First-principles data

Within r2SCAN, W3NiP4 (space group Pm) is found to have a number of electrons in occupied 5d states per W atom of 5.2, an EF-referenced center of mass of the occupied W 5d partial DOS of -3.46 eV, a number of electrons in occupied 3d states per Ni atom of 8.8, an EF-referenced center of mass of the occupied Ni 3d partial DOS of -2.44 eV, a number of electrons in occupied 3p states per P atom of 3.5 and an EF-referenced center of mass of the occupied P 3p partial DOS of -4.94 eV. Within r2SCAN, TbCuW2O8 (space group P-1) is found to have a number of electrons in occupied 5d states per Tb atom of 1.1, a barycentre of the filled part of the Tb 5d band referenced to the valence band edge Ev of -5.24 eV, a number of electrons in occupied 3d states per Cu atom of 9.7, a barycentre of the filled part of the Cu 3d band referenced to the valence band edge Ev of -0.67 eV, a number of electrons in occupied 5d states per W atom of 3.1 and a barycentre of the filled part of the W 5d band referenced to the valence band edge Ev of -6.16 eV. Within r2SCAN+rVV10, Ba3Ga2Bi4 (space group C2/c) is found to have a number of electrons in occupied 5p states per Ba atom of 6.0, a barycentre of the filled part of the Ba 5p band referenced to the valence band edge Ev of -14.28 eV, a number of electrons in occupied 4s states per Ga atom of 1.2, a barycentre of the filled part of the Ga 4s band referenced to the valence band edge Ev of -6.54 eV, a number of electrons in occupied 4p states per Ga atom of 2.0 and a number of electrons in occupied 6s states per Bi atom of 1.7. Within r2SCAN+rVV10, BiCO3 (space group R-3m) is found to have a number of electrons in occupied 6s states per Bi atom of 1.9, a barycentre of the filled part of the Bi 6s band referenced to the valence band edge Ev of -9.61 eV, a number of electrons in occupied 6p states per Bi atom of 1.8, a barycentre of the filled part of the Bi 6p band referenced to the valence band edge Ev of -2.81 eV, a number of electrons in occupied 2p states per C atom of 1.4 and a barycentre of the filled part of the C 2p band referenced to the valence band edge Ev of -7.10 eV. Within r2SCAN+rVV10, Ba5Bi4 (space group Cmce) is found to have a number of electrons in occupied 5p states per Ba atom of 6.0, a barycentre of the filled part of the Ba 5p band referenced to the valence band edge Ev of -13.91 eV, a number of electrons in occupied 6s states per Bi atom of 1.8, a barycentre of the filled part of the Bi 6s band referenced to the valence band edge Ev of -10.00 eV, a number of electrons in occupied 6p states per Bi atom of 4.7 and a barycentre of the filled part of the Bi 6p band referenced to the valence band edge Ev of -1.45 eV. Within r2SCAN+rVV10, Np2SnCl8 (space group C2/m) is found to have a number of electrons in occupied 6d states per Np atom of 1.6, a number of electrons in occupied 5f states per Np atom of 4.2, a barycentre of the filled part of the Np 5f band referenced to the valence band edge Ev of -0.30 eV, a number of electrons in occupied 5s states per Sn atom of 2.0, a barycentre of the filled part of the Sn 5s band referenced to the valence band edge Ev of -5.58 eV and a number of electrons in occupied 5p states per Sn atom of 1.3. Within r2SCAN, CaPd2Si3 (space group C2/m) is found to have a number of electrons in occupied 4d states per Pd atom of 9.3, an EF-referenced center of mass of the occupied Pd 4d partial DOS of -4.35 eV, a number of electrons in occupied 3p states per Si atom of 3.0 and an EF-referenced center of mass of the occupied Si 3p partial DOS of -4.00 eV. Within r2SCAN, YbOs2Si2 (space group I4/mmm) is found to have a number of electrons in occupied 5d states per Yb atom of 1.9, an EF-referenced center of mass of the occupied Yb 5d partial DOS of -4.15 eV, a number of electrons in occupied 4f states per Yb atom of 13.6, an EF-referenced center of mass of the occupied Yb 4f partial DOS of -0.65 eV, a number of electrons in occupied 5d states per Os atom of 7.2 and an EF-referenced center of mass of the occupied Os 5d partial DOS of -2.71 eV.